First-principles data

| compound | symmetry | method | result |
|---|---|---|---|
| AuV2Ti | P4_2/mmc | r2SCAN | maximum local spin magnetic moment μ_spin within a sphere 1.41 μB; energy difference E_non-AM − E_AM between the most stable non-altermagnetic and altermagnetic orders -78 meV per magnetic atom |
| FeCrSi | Cmmm | r2SCAN | maximum local spin magnetic moment μ_spin within a sphere 1.87 μB |
| SrMn2AsP | I4mm | r2SCAN | maximum local spin magnetic moment μ_spin within a sphere 3.73 μB; splitting between spin-up and spin-down bands averaged over the top 1 eV of filled states 0.064 eV; mean spin splitting ⟨ΔE_s⟩ of the empty bands (lowest 1 eV) 0.052 eV; energy difference E_non-AM − E_AM between the most stable non-altermagnetic and altermagnetic orders 26 meV per magnetic atom |
| AlZn2Fe | I-4m2 | r2SCAN | maximum local spin magnetic moment μ_spin within a sphere 2.28 μB |
| HfZr2Co2 | P4/mbm | r2SCAN | maximum local spin magnetic moment μ_spin within a sphere 1.14 μB; splitting between spin-up and spin-down bands averaged over the top 1 eV of filled states 0.049 eV; mean spin splitting ⟨ΔE_s⟩ of the empty bands (lowest 1 eV) 0.055 eV; maximum current spin polarization 5 %; energy difference E_non-AM − E_AM between the most stable non-altermagnetic and altermagnetic orders 14 meV per magnetic atom |
| Ag2F3 | C2/c | r2SCAN | maximum local spin magnetic moment μ_spin within a sphere 0.48 μB |
| Magnéli phase Ti6O11 | P-1 | r²SCAN+U | maximum local spin magnetic moment μ_spin within a sphere 0.55 μB |
| MoSrO3 | P2_1/m | r²SCAN+U | maximum local spin magnetic moment μ_spin within a sphere 1.06 μB; energy difference E_non-AM − E_AM between the most stable non-altermagnetic and altermagnetic orders -0.8 meV per magnetic atom |
| VZrO2Cl2 | Pmm2 | r²SCAN+U+rVV10 | maximum local spin magnetic moment μ_spin within a sphere 2.17 μB |
| CsRbCo2Cl6 | C2/c | r²SCAN+U+rVV10 | maximum local spin magnetic moment μ_spin within a sphere 2.56 μB; energy difference E_non-AM − E_AM between the most stable non-altermagnetic and altermagnetic orders -9.6 meV per magnetic atom |
| Co3NiAgO8 | C2/m | r²SCAN+U | maximum local spin magnetic moment μ_spin within a sphere 1.04 μB |
| GaNi2Se3 | Cc | r2SCAN | maximum local spin magnetic moment μ_spin within a sphere 1.06 μB; splitting between spin-up and spin-down bands averaged over the top 1 eV of filled states 0.053 eV; mean spin splitting ⟨ΔE_s⟩ of the empty bands (lowest 1 eV) 0.031 eV; maximum current spin polarization 43 %; energy difference E_non-AM − E_AM between the most stable non-altermagnetic and altermagnetic orders 7.2 meV per magnetic atom |
| MnYO4 | I4_1/amd | r²SCAN+U | maximum local spin magnetic moment μ_spin within a sphere 1.53 μB |
| ordered NiI0.5Br1.5 | P-3m1 | r²SCAN+U+rVV10 | maximum local spin magnetic moment μ_spin within a sphere 1.63 μB |
| SnAu6Mn | P4/mmm | r2SCAN | maximum local spin magnetic moment μ_spin within a sphere 4.37 μB |
| PuLi2K2S4 | C2/m | r2SCAN | maximum local spin magnetic moment μ_spin within a sphere 4.02 μB |
| TaNpRbO6 | Imma | r²SCAN+U | maximum local spin magnetic moment μ_spin within a sphere 1.05 μB; energy difference E_non-AM − E_AM between the most stable non-altermagnetic and altermagnetic orders -1.3 meV per magnetic atom |
| MnTlSbTe3 | P2_1/m | r²SCAN+rVV10 | maximum local spin magnetic moment μ_spin within a sphere 4.26 μB |
| RhCa2O4 | Cmmm | r2SCAN | maximum local spin magnetic moment μ_spin within a sphere 0.52 μB |
| CuBiF6 | C2/m | r²SCAN+U+rVV10 | maximum local spin magnetic moment μ_spin within a sphere 1.20 μB |
| NiMnTe3 | R-3 | r2SCAN | maximum local spin magnetic moment μ_spin within a sphere 3.91 μB |
| SnMnLi2Cl6 | R3 | r²SCAN+U | maximum local spin magnetic moment μ_spin within a sphere 4.51 μB |
| Sc2IrO6 | P42/mnm | r2SCAN | maximum local spin magnetic moment μ_spin within a sphere 1.10 μB; energy difference E_non-AM − E_AM between the most stable non-altermagnetic and altermagnetic orders -57 meV per magnetic atom |
| RuYCa2O6 | P2_1/c | r2SCAN | maximum local spin magnetic moment μ_spin within a sphere 1.61 μB; energy difference E_non-AM − E_AM between the most stable non-altermagnetic and altermagnetic orders -0.3 meV per magnetic atom |